## FeAu₂ScO₆ (C2/c, no. 15)
r2SCAN+U shifted to the HSE06 gap results
theoretical optical absorption onset relative to E_g: 0.45 eV
lowest photon energy with direct absorption coefficient α_dir ≥ 10 μm⁻¹: 3.22 eV
optical absorption coefficient for vertical transitions at a wavelength of 589 nm: 0.00 per μm
ideal solar cell efficiency for a 0.5 μm thick absorber with direct absorption only: 12.4 %

## Na₂ThP₂ (P3̄m1, no. 164)
r2SCAN shifted to the HSE06 gap results
theoretical optical absorption onset relative to E_g: 0.27 eV
lowest photon energy with direct absorption coefficient α_dir ≥ 10 μm⁻¹: 2.34 eV
optical absorption coefficient for vertical transitions at a wavelength of 589 nm: 0.00 per μm
ideal solar cell efficiency for a 0.5 μm thick absorber with direct absorption only: 14.9 %